DFT results

| Compound | System | Functional | Remark | Result |
|---|---|---|---|---|
| bare (111)-oriented aluminum surface | Cl atom (bonded to Ta, and to Al of the surface; Cl-Ta 2.46 Å, Cl-surface Al 2.59 Å) of intact adsorbed TaCl5, coverage 0.91 per nm² | r2SCAN ΔSCF on r2SCAN+rVV10 geometries | its lab check passed, but had no case like this | Cl 2p3/2 binding energy (referenced to the Fermi level, calibrated to one measured line) 198.37 eV |
| hydroxylated α-cristobalite SiO2(101) (single silanols, 4.9 OH/nm²) | Cl atom (in C2H6ClO3Si; bonded to Si) of the adsorbed product of the step O-SiMe2Cl* + O3 → O-SiMeCl(OOOMe)* (earlier: SiMe2Cl2 binds at O-H and loses Cl as HCl), coverage 0.61 per nm² | PBEsol ΔSCF on r2SCAN+rVV10 geometries | its lab check passed, but had no case like this; the product may have lower forms | Cl 2p3/2 BE (vs. E_vac of the adsorbate-free surface, one-point calibration to experiment) 205.53 eV |
| HfO2(-111) (monoclinic, hydroxylated, 2.3 terminal OH nm⁻² + 2.3 bridging OH nm⁻²) | Cl atom (in Cl4W; bonded to W, and to Hf of the surface; Cl-W 2.44 Å, Cl-surface Hf 2.73 Å; one of 2 alike) of the adsorbed product of the step O-H* + WCl5 → O-WCl4* + HCl, coverage 0.76 per nm² | PBEsol ΔSCF on r2SCAN+rVV10 geometries | its lab check passed, but had no case like this; the product may have lower forms | Cl 2p3/2 BE (vs. E_vac of the adsorbate-free surface, one-point calibration to experiment) 203.96 eV |
| bare (111)-oriented platinum surface | Cl atom (in Cl2Si; bonded to Si; one of 2 alike) of reacted Si2Cl6 (split into Cl3Si (on Pt), Cl2Si (on Pt) and Cl (on Pt)), coverage 0.94 per nm² | r2SCAN ΔSCF on r2SCAN+rVV10 geometries | its lab check passed, but had no case like this; other products may be lower | Cl 2p3/2 binding energy (referenced to the Fermi level, calibrated to one measured line) 198.68 eV |
| O(2×1)/Mo(110) with threefold-hollow adsorption at θ_O = 0.5 | Cl atom (bonded to 3 Mo of the surface) of reacted ClF3 (split into Cl (on Mo) and 3 × F (on Mo)), coverage 0.89 per nm² | r2SCAN ΔSCF on r2SCAN+rVV10 geometries | its lab check passed, but had no case like this; other products may be lower | Cl 2p3/2 binding energy (referenced to the Fermi level, calibrated to one measured line) 198.69 eV |
| bare anatase-phase TiO2 (101) substrate | Cl atom (in ClH2Si; bonded to Si, and to Ti of the surface) of reacted SiH2Cl2 (split into ClH2Si (on O and Ti) and Cl (on Ti)), coverage 0.86 per nm² | PBEsol ΔSCF on r2SCAN+rVV10 geometries | its lab check passed, but had no case like this; other products may be lower | Cl 2p3/2 BE (vs. E_vac of the adsorbate-free surface, one-point calibration to experiment) 204.95 eV |
| bare Cu(100) | Cl atom (bonded to 4 Cu of the surface; one of 2 alike) of reacted Cl2 (split into 2 × Cl (on Cu)), coverage 0.99 per nm² | r2SCAN ΔSCF on r2SCAN+rVV10 geometries | other products may be lower | Cl 2p3/2 binding energy (referenced to the Fermi level, calibrated to one measured line) 198.71 eV |
| hydroxylated (0001) surface of α-Al2O3 with a bridging OH density of 15.3 nm⁻² | Cl atom (in Cl2Ti; bonded to Ti; accepting an H bond from O; one of 2 alike) of the adsorbed product of the step O-H* + O-TiCl3* → (O)2TiCl2* + HCl (earlier: TiCl4 binds at O-H and loses Cl as HCl), coverage 0.73 per nm² | r2SCAN ΔSCF on r2SCAN+rVV10 geometries | its lab check passed, but had no case like this; the product may have lower forms | Cl 2p3/2 BE (vs. E_vac of the adsorbate-free surface, one-point calibration to experiment) 202.32 eV |